gaseous HNO, name: nitroxyl by binary-encounter-Bethe (BEB) theory on G0W0 levels//ωB97X-D3(BJ) (remark: not checked against measurements) → electron kinetic energy at the ionisation cross-section peak (E_peak) 94 eV
isolated Mo atom on a WSe₂ monolayer under 1.5% in-plane biaxial tensile strain by HSE06//r2SCAN+rVV10 (remark: the same calculation in r2SCAN+rVV10 missed its lab check on barriers) → lowest hopping diffusion barrier 0.035 eV
uncovered β-Mo₂N (001) surface, ordered monolayer of the carboxylic acid C5H10O2 (R-COOH → RCOO* + ½ H2, R = butyl), surface density 3.69 molecules per nm², 2 in each cell by rev-vdW-DF2 (remark: this kind of calculation missed its lab check; r2SCAN+rVV10's magnetism here may be an artefact; such tilts were far too large) → average tilt of the tails away from the perpendicular to the surface 69 °
hydroxylated α-cristobalite SiO₂(101) (single silanols, 4.9 OH/nm²), gain peak (mostly the O-H stretch of hydrogen-bonded OH bonded to Si) in the infrared difference spectrum (after less before, reacting groups only, field normal to the surface, 20 cm-1 line width) of the step O-HfCl3* + MeNH2 → O-HfCl2(NHMe)* + HCl (earlier: HfCl4 binds at O-H and loses Cl as HCl), 1.6 nm² per periodic cell by r2SCAN+rVV10 (remark: such values missed their lab check in r2SCAN+rVV10; the product may have lower forms) → ω_harm 3091 cm-1
free-standing (001) slab of polar orthorhombic (Pca21) HfO₂ with 6 cation layers, polar axis c, 1×2 cell, with 2 × (OH⁻ added on the positive face and H⁺ added on the negative face), doped with 1 N for O and 1 F for O per 52 Å² cell, dopants in the outermost cation layer at the polarization's positive face by PBEsol on r2SCAN+rVV10 geometries (remark: not checked against measurements; includes a lasting rearrangement of the host) → nitrogen dissolution energy (HF + NH₃ in, H₂O out) 0.210 eV per N
amorphous Ga₂O₃, O atom (neighbours Ga at 1.84 Å (which has 4 O), Ga at 1.88 Å (5 O), Ga at 1.89 Å (4 O)), defect-free, melt-quenched sample 5, broadened by 1 eV, energy scale aligned to the experimental peak of ZnO by r2SCAN with a full core hole (remark: not checked against measurements; a learned potential made the glass) → O K-edge σ_abs at peak 1 of 3 1.30 Mb, O K-edge XANES peak height (absolute cross section, 2nd of 3 peaks) 1.29 Mb, photoabsorption cross-section σ at the 3rd of 3 O K-edge peaks 0.35 Mb
Ag at the (20-21)[1-210] symmetric tilt grain boundary in hcp Ru, substituting on the most compressed Ru site, one solute atom per 0.72 nm² by r2SCAN (remark: this method missed its lab check) → energy change on moving the solute from a substitutional site in bulk Ru to the segregation site -0.22 eV
product complex of the gas-phase abstraction Ru(cod)(CO)3 + NH2 → Ru(cyclo[CH2CH2CHCHCH2CHCHCH])(CO)3 + NH3, doublet; cod: 1,5-cyclooctadiene by PW6B95-D3(BJ)//ωB97X-D3(BJ) (remark: not checked against measurements) → enthalpy at 298 K with respect to the infinitely separated reactants -115.9 kJ/mol
hexagonal lanthanum oxide [P3̄m1, No. 164], Zr–N defect pair (Zr_La–N_O), charge +1, spin 1/2, on the O site with 6 La at a mean 2.73 Å, about C1 symmetry, nucleus: La with 6 O at 2.36 to 2.81 Å and 1 N at 2.64 Å, 2.64 Å from the atom with the most spin by HSE06 (remark: this charge is never the stable one) → spin density integrated over the atom's Voronoi cell 0.039 electrons, l = 0 projected spin population in the atom's PAW sphere 0.004 electrons, p-orbital spin population in the atom's PAW sphere 0.016 electrons, integrated d spin density inside the atomic PAW sphere 0.008 electrons, N_f↑ − N_f↓ in the atom's PAW sphere 0.005 electrons
gaseous RuCpEt(CO)2, name: dicarbonyl(cyclopentadienyl)(ethyl)ruthenium by G0W0@ωB97X-D3(BJ)//ωB97X-D3(BJ) (remark: not checked against measurements) → BE of occupied level 7 (levels counted from the highest, degeneracies grouped) 12.1 eV, BE of occupied level 8 (levels counted from the highest, degeneracies grouped) 12.5 eV, BE of occupied level 9 (levels counted from the highest, degeneracies grouped) 13.7 eV, BE of occupied level 10 (levels counted from the highest, degeneracies grouped) 14.3 eV, BE of occupied level 11 (levels counted from the highest, degeneracies grouped) 14.7 eV, BE of occupied level 12 (levels counted from the highest, degeneracies grouped) 15.1 eV
reaction Al(N(CH3)2)2(Me-amd)* → Al(N(CH3)2)(Me-amd)* + N(CH3)2* on Al-terminated NiAl(100), Me-amd: N,N'-dimethylacetamidinate by optB88-vdW//rev-vdW-DF2 (remark: this method puts whole depositions too far uphill) → ΔE of reaction with adsorbates at infinite separation -0.12 eV
corundum (alumina), N–Mg defect pair (N_O–Mg_Al), charge +2, atom: Mg with 5 O at 1.87 to 2.13 Å and 1 N at 2.13 Å, part of the defect by HSE06 ΔSCF on r2SCAN geometries (remark: such values missed their lab check, which had only other elements; the frozen core may make Mg's shifts 10 to 20% too large) → Mg 2p core-level shift with respect to Mg_Al in the -1 charge state 1.81 eV